Simulation summary

Crystal & Symmetry & System & Theory & Remark & Result \\
\hline
molybdenum & Im-3m & edge dislocations with b = 1/2⟨111⟩, 1/2⟨111⟩(110) slip system, dislocation line along ⟨112⟩, dipole array with a core–core distance of 24 Å & GGA-PBEsol & not checked against measurements & E_core (rc = b) 0.587 eV/Å; dislocation line energy (core + elastic) 1.648 eV/Å; elastic energy prefactor Kb²/(4π) of the dislocation line 0.646 eV/Å; dislocation excess volume per unit length 2.7 Å³/Å \\
adlayer of NO on Si-terminated TiSi2(111) in the C54 phase & - & slab area 1.36 × 10⁻¹⁴ cm² per cell & RPBE//rev-vdW-DF2 & not checked against measurements & average chemisorption or physisorption energy per adsorbate at 0.7 per nm², negative if bound -1.69 eV; average chemisorption or physisorption energy per adsorbate at 2.9 per nm², negative if bound -1.63 eV; average chemisorption or physisorption energy per adsorbate at 4.4 per nm², negative if bound -1.58 eV \\